Computed values

Compound & Space group & Theory & Remark & net magnetic moment μ [μB/atom] \\
\hline
Zr$_3$NbO & P4/mbm & r²SCAN & - & 0.0 \\
Zr4Os & I4/m & r²SCAN & - & 0.0 \\
LaRh2Ge2 & I4/mmm & r²SCAN & - & 0.0 \\
Ba3TaAs3O & Pnma & r2SCAN+rVV10 & - & 0.0 \\
1T-hafnium(IV) telluride & - & r2SCAN+D4 & - & 0.0 \\
Mg$_2$Zn$_3$SeS$_4$ & I$\bar{4}$m2 & r²SCAN & - & 0.0 \\
SrLaIr & Pnma & r²SCAN & - & 0.0 \\
HgGe$_2$Sb$_2$ & R$\bar{3}$m & r2SCAN+rVV10 & - & 0.0 \\
BaPtGa & P213 & r²SCAN & - & 0.0 \\
Y3Pd6Zn2 & Im-3m & r²SCAN & - & 0.0 \\
Er3GaS6 & Cmc21 & r2SCAN+rVV10 & 4f moments left out & 0.0 \\
wolframite-type scandium orthotantalate & P2/c & r2SCANh & - & 0.0 \\
Zr$_3$Ga$_2$N & P4$_1$32 & r²SCAN & the magnetic order is undecided & 0.1 \\
Sr2Ti3O8 & Cmm2 & HSEsol & - & 0.0 \\
Cu$_2$SiTe$_2$Se & Cc & r2SCAN+rVV10 & - & 0.0 \\
Nb$_3$AuAl$_3$ & Cmcm & r²SCAN & - & 0.0 \\
antiperovskite Ce$_3$AlN & - & r²SCAN & the magnetic order is undecided & 0.0 \\
Ta$_3$Mo$_5$ & Immm & r²SCAN & - & 0.0 \\
CaTi$_2$SnO$_6$ & Pmn2$_1$ & r²SCAN & - & 0.0 \\
Al$_4$CON$_2$ & I$\bar{4}$2m & r²SCAN & - & 0.0 \\
CaAu$_{10}$Al$_2$ & Fmmm & r²SCAN & - & 0.0 \\
Sr$_2$CoO$_3$ & Immm & r²SCAN & the magnetic order is undecided & 0.0 \\
calcium metaborate(I) & - & r2SCAN+rVV10 & - & 0.0 \\
Bi$_2$Te & P$\bar{3}$m1 & HSE06 & - & 0.0 \\
KLaTe$_2$ & R$\bar{3}$m & r²SCAN & - & 0.0 \\
La$_3$Si$_2$O & C2/c & r²SCAN & - & 0.0 \\
Nd4HgS2 & R-3m & r²SCAN & 4f moments left out & 0.0 \\
pyrochlore Nd$_2$Pt$_2$O$_7$ & - & HSE06 & 4f moments left out & 0.0 \\
Cs$_2$Sb$_3$Te$_6$ & C2/m & r2SCAN+rVV10 & - & 0.0 \\
FeCo$_3$ & Pm$\bar{3}$m & r²SCAN & - & 2.0 \\
ZrAuIn & F$\bar{4}$3m & r²SCAN & - & 0.0 \\
V$_2$Cr$_2$C$_3$ & C2/m & r²SCAN & - & 0.0 \\